Calculations on GaAs₅ (space group Pbam, No. 55) (carriers: electrons) with HSE06 hybrid DFT yield a HSE06 electron effective mass along the lightest direction of 0.20 m₀, a HSE06 electron effective mass along the heaviest direction of 0.53 m₀, an assured DOS mass md* for electrons from HSE06 of 0.48 m₀, a HSE06 conduction-band complexity factor of 2.1, an assured electron complexity factor (HSE06) of 1.9 and a min[E_CB2(k) − E_CB1(k)] for k near the CBM (HSE06) of 0.00 eV.
With HSE06 hybrid DFT, we obtain for KTaO₃ (space group Pm3̄m, No. 221) (carriers: electrons) a HSE06 electron effective mass along the lightest direction of 0.47 m₀, a HSE06 electron effective mass along the heaviest direction of 0.47 m₀, an assured DOS mass md* for electrons from HSE06 of 0.78 m₀, a HSE06 conduction-band complexity factor of 2.1, an assured electron complexity factor (HSE06) of 2.1 and a min[E_CB2(k) − E_CB1(k)] for k near the CBM (HSE06) of 0.00 eV.
Calculations on GeSi₁₁C₁₂ (space group P4̄m2, No. 115) (carriers: electrons) with HSE06 hybrid DFT yield a HSE06 electron effective mass along the lightest direction of 0.25 m₀, a HSE06 electron effective mass along the heaviest direction of 0.98 m₀, an assured DOS mass md* for electrons from HSE06 of 0.43 m₀, a HSE06 conduction-band complexity factor of 1.9, an assured electron complexity factor (HSE06) of 1.4 and a min[E_CB2(k) − E_CB1(k)] for k near the CBM (HSE06) of 0.00 eV.
Calculations on Ca₂PbS₃ (space group Cmcm, No. 63) (carriers: both) with HSE06 hybrid DFT yield a HSE06 electron effective mass along the lightest direction of 0.12 m₀, a conduction-band DOS effective mass from HSE06 of 1.00 m₀, an assured DOS mass md* for electrons from HSE06 of 1.00 m₀, a HSE06 conduction-band complexity factor of 12.0, an assured electron complexity factor (HSE06) of 12.0 and a min[E_CB2(k) − E_CB1(k)] for k near the CBM (HSE06) of 0.00 eV.
With HSE06 hybrid DFT, we obtain for GaSiSe (space group R3̄m, No. 166) (carriers: electrons) a HSE06 electron effective mass along the lightest direction of 0.18 m₀, a HSE06 electron effective mass along the heaviest direction of 0.19 m₀, a conduction-band DOS effective mass from HSE06 of 0.18 m₀, an assured DOS mass md* for electrons from HSE06 of 0.15 m₀, a HSE06 conduction-band complexity factor of 1 and an assured electron complexity factor (HSE06) of 0.9.
With HSE06 hybrid DFT, we obtain for Tl₄O₃ (space group P2₁/m, No. 11) (carriers: both) a HSE06 electron effective mass along the lightest direction of 0.22 m₀, a HSE06 electron effective mass along the heaviest direction of 0.38 m₀, a conduction-band DOS effective mass from HSE06 of 0.48 m₀, an assured DOS mass md* for electrons from HSE06 of 0.48 m₀, a HSE06 conduction-band complexity factor of 2 and an assured electron complexity factor (HSE06) of 2.
Calculations on CeInNSe₂ (space group R3̄m, No. 166) (carriers: electrons) with HSE06 hybrid DFT yield a HSE06 electron effective mass along the lightest direction of 20.3 m₀, a HSE06 electron effective mass along the heaviest direction of 41.65 m₀, an assured DOS mass md* for electrons from HSE06 of 2.70 m₀, a HSE06 conduction-band complexity factor of 0.2, an assured electron complexity factor (HSE06) of 0.2 and a min[E_CB2(k) − E_CB1(k)] for k near the CBM (HSE06) of 0.04 eV.
Calculations on NaSbSe₂ (space group C2/c, No. 15) (carriers: both) with HSE06 hybrid DFT yield a HSE06 electron effective mass along the lightest direction of 0.20 m₀, an assured DOS mass md* for electrons from HSE06 of 1.27 m₀, a HSE06 conduction-band complexity factor of 8.5, an assured electron complexity factor (HSE06) of 8.5, a min[E_CB2(k) − E_CB1(k)] for k near the CBM (HSE06) of 0.00 eV and a smallest vertical energy difference, up to 5 eV, between the electron band and the next band near the conduction band edge in HSE06 of 0.00 eV.
Calculations on Cd₂GaF₇ (space group Pnma, No. 62) (carriers: electrons) with HSE06 hybrid DFT yield a HSE06 electron effective mass along the lightest direction of 0.45 m₀, a HSE06 electron effective mass along the heaviest direction of 0.46 m₀, an assured DOS mass md* for electrons from HSE06 of 0.45 m₀, a HSE06 conduction-band complexity factor of 1, an assured electron complexity factor (HSE06) of 1 and a min[E_CB2(k) − E_CB1(k)] for k near the CBM (HSE06) of 1.86 eV.
Calculations on InSbS₃ (space group Pnma, No. 62) (carriers: electrons) with HSE06 hybrid DFT yield a HSE06 electron effective mass along the lightest direction of 0.21 m₀, a HSE06 electron effective mass along the heaviest direction of 1.87 m₀, an assured DOS mass md* for electrons from HSE06 of 0.96 m₀, a HSE06 conduction-band complexity factor of 2.9, an assured electron complexity factor (HSE06) of 2.9 and a min[E_CB2(k) − E_CB1(k)] for k near the CBM (HSE06) of 0.25 eV.
Calculations on ordered CdTe₀.₅S₀.₅ (space group P4̄m2, No. 115) (carriers: both) with HSE06 hybrid DFT yield a HSE06 electron effective mass along the lightest direction of 0.13 m₀, a HSE06 electron effective mass along the heaviest direction of 0.13 m₀, an assured DOS mass md* for electrons from HSE06 of 0.12 m₀, a HSE06 conduction-band complexity factor of 0.9, an assured electron complexity factor (HSE06) of 0.9 and a min[E_CB2(k) − E_CB1(k)] for k near the CBM (HSE06) of 1.34 eV.
Calculations on GeSe (space group Pmc2₁, No. 26) (carriers: electrons) with HSE06 hybrid DFT yield a HSE06 electron effective mass along the lightest direction of 0.13 m₀, a HSE06 electron effective mass along the heaviest direction of 27.33 m₀, an assured DOS mass md* for electrons from HSE06 of 0.39 m₀, a HSE06 conduction-band complexity factor of 2.6, an assured electron complexity factor (HSE06) of 2.6 and a min[E_CB2(k) − E_CB1(k)] for k near the CBM (HSE06) of 0.25 eV.